DFT results

We ran r2SCAN on CdSc$_{2}$O$_{4}$ [Cmcm, No. 63] and found that its electron-phonon coupling λ with 0.1 electrons per atom in r2SCAN is 0.35, its logarithmic mean energy of the phonons that couple with 0.1 electrons per atom in r2SCAN is 33.3 meV, its superconducting temperature by anisotropic theory with 0.1 electrons per atom in r2SCAN is 0.7 K and its superconducting temperature with 0.1 electrons per atom in r2SCAN is 0.6 K.
When SrLi2SiTe4 [No. 152] is calculated with r2SCAN, the electron-phonon coupling λ with 0.1 electrons per atom in r2SCAN is 2.39, the logarithmic mean energy of the phonons that couple with 0.1 electrons per atom in r2SCAN is 4.0 meV, the superconducting temperature by anisotropic theory with 0.1 electrons per atom in r2SCAN is 9.3 K and the superconducting temperature with 0.1 electrons per atom in r2SCAN is 9.3 K.
We ran r2SCAN on Cd$_{8}$Te$_{7}$Se [F-43m, No. 216] and found that its electron-phonon coupling λ with 0.1 electrons per atom in r2SCAN is 0.72, its logarithmic mean energy of the phonons that couple with 0.1 electrons per atom in r2SCAN is 3.5 meV, its superconducting temperature by anisotropic theory with 0.1 electrons per atom in r2SCAN is 1.5 K and its superconducting temperature with 0.1 electrons per atom in r2SCAN is 1.3 K.
When Bi2O2Te [I4/mmm] is calculated with r2SCAN, the electron-phonon coupling λ with 0.1 electrons per atom in r2SCAN is 0.68, the logarithmic mean energy of the phonons that couple with 0.1 electrons per atom in r2SCAN is 12.3 meV, the superconducting temperature by anisotropic theory with 0.1 electrons per atom in r2SCAN is 4.2 K and the superconducting temperature with 0.1 electrons per atom in r2SCAN is 4.1 K.